Calculated properties

a polar o-phase (Pca21) HfO<sub>2</sub> (011) film with 8 layers of metal ions and vacuum on both sides (P ∥ c, 3 × (O → NH) per face, 37 Å² cell) was studied in HSE06 on r2SCAN+rVV10 geometries (remark: not checked against measurements; the bare film is only metastable; it may have no barrier to the lower form; sensitive to the arrangement of H; only metastable), where its Δ(E<sub>vac</sub> − E<sub>VBM</sub>) relative to the bare film (bulk VBM, mean of the two faces) equals -1.05 eV. the reaction Rh(EtCp)(chd)* → Rh(cyclo[C(CHCH3)CHCHCHCH])(chd)* + H* on Rh(211) precovered with 1.1 (EtCp) per nm² (1.78 nm² cell, chd: 1,3-cyclohexadiene) was studied in harmonic transition-state theory on RPBE//rev-vdW-DF2 (remark: an adsorbate's ring lies on the surface, and has nearly left its metal; DFT didn't follow the whole path; may be too fast, as any rise to the separated fragments isn't counted; the reactant is unbound in this method, so this means little), where its log10 k<sub>fwd</sub> (s⁻¹) at 200 °C equals 6.9, its log10 k<sub>fwd</sub> (s⁻¹) at 300 °C equals 8.1 and its log10 k<sub>fwd</sub> (s⁻¹) at 400 °C equals 8.9. The Ga<sub>Al</sub>–H<sub>i</sub> pair in α-alumina (net spin moment: 1 μB for charge -2, 0 μB for charge -3, metastable defect configuration for charge -3) was studied in HISS (remark: the pair isn't bound at some charges; such values missed their lab check), where its vertical absorption energy for exciting an electron from the defect at charge -3 to the conduction band equals 2.22 eV and its vertical transition energy for radiative hole capture, initial charge state -3 equals 7.22 eV. gaseous SnH(CF3) (name: hydrido(trifluoromethyl)tin) was studied in binary-encounter-Bethe (BEB) theory on G0W0 levels//ωB97X-D3(BJ) (remark: not checked against measurements), where its Maxwellian electron-impact ionization rate coefficient at T<sub>e</sub> = 2 eV equals 2.4e-16 m³/s, its Maxwellian electron-impact ionization rate coefficient at T<sub>e</sub> = 3 eV equals 1.8e-15 m³/s, its Maxwellian electron-impact ionization rate coefficient at T<sub>e</sub> = 5 eV equals 1.1e-14 m³/s and its Maxwellian electron-impact ionization rate coefficient at T<sub>e</sub> = 10 eV equals 5.9e-14 m³/s.